## RuAl (Pm-3m), point defect S_i
RPBE results
remark: not checked against measurements; may not be converged with the cell's size
formation energy above that of the most favorable S site, at the Ru-rich extreme where the formation energy of a native defect falls to zero: 2.71 eV
formation energy above that of the most favorable S site, at the Al-rich extreme where the formation energy of a native defect falls to zero: 1.71 eV
formation energy above that of the most favorable S site, for chemical potentials at the middle of their allowed range: 2.19 eV

## Ta (Im-3m), interstitial S
DFT (r2SCAN) results
remark: not checked against measurements
relative formation energy of S (most stable site = 0): 0.00 eV

## CoSi2 (Fm-3m), point defect S_Si
DFT (r2SCAN) results
remark: not checked against measurements
formation energy above that of the most favorable S site, at the Co-rich extreme where the formation energy of a native defect falls to zero: 0.00 eV
formation energy above that of the most favorable S site, at the Si-rich extreme where the formation energy of a native defect falls to zero: 0.69 eV
formation energy above that of the most favorable S site, for chemical potentials at the middle of their allowed range: 0.00 eV

## Nb (Im-3m), point defect S_i
DFT (r2SCAN) results
remark: not checked against measurements
relative formation energy of S (most stable site = 0): 0.00 eV

## Ag (Fm-3m), S on Ag's site
DFT (r2SCAN) results
remark: not checked against measurements
relative formation energy of S (most stable site = 0): 0.00 eV

## CoSi (P213), S on Si's site
DFT-PBEsol results
remark: not checked against measurements
formation energy above that of the most favorable S site, at the Co-rich extreme where the formation energy of a native defect falls to zero: 0.00 eV
formation energy above that of the most favorable S site, at the Si-rich extreme where the formation energy of a native defect falls to zero: 0.00 eV
formation energy above that of the most favorable S site, for chemical potentials at the middle of their allowed range: 0.00 eV

## MoSi2 (I4/mmm), substitutional S (S_Mo) in the off-centre configuration
RPBE results
remark: not checked against measurements
formation energy above that of the most favorable S site, at the Mo-rich extreme where the formation energy of a native defect falls to zero: 6.98 eV
formation energy above that of the most favorable S site, at the Si-rich extreme where the formation energy of a native defect falls to zero: 0.00 eV
formation energy above that of the most favorable S site, for chemical potentials at the middle of their allowed range: 2.96 eV

## Cu (Fm-3m), point defect S_Cu
DFT-PBEsol results
remark: not checked against measurements
relative formation energy of S (most stable site = 0): 0.00 eV